Simulation summary

At the r2SCAN meta-GGA level, Hf₃TiO₈ (space group C2/m) shows a cell volume per atom of 12 Å³/atom.